First-principles data

Calculations on Pca2₁ Hf$_{0.5}$Zr$_{0.5}$O$_{2}$ with 3.12% Ba on cation sites, compensated by vacancies on 1.56% of O sites ((111) film at +2% biaxial strain, one quasi-random Zr16Hf15BaO63 cell) with r²SCAN+rVV10 yield an average polar distortion amplitude per anion, measured from the fluorite positions of 0.267 Å.
Calculations on Pca2₁ HfO$_{2}$ with 6.25% In on cation sites, compensated by vacancies on 1.56% of O sites ((001) film at +2% biaxial strain, one quasi-random Hf30In2O63 cell) with r²SCAN+rVV10 yield an average polar distortion amplitude per anion, measured from the fluorite positions of 0.249 Å.
With r²SCAN+rVV10, we obtain for Pca2₁ HfO$_{2}$ with 3.12% Sr on cation sites, compensated by vacancies on 1.56% of O sites ((001) film at +2% biaxial strain, one quasi-random Hf31SrO63 cell) an average polar distortion amplitude per anion, measured from the fluorite positions of 0.258 Å.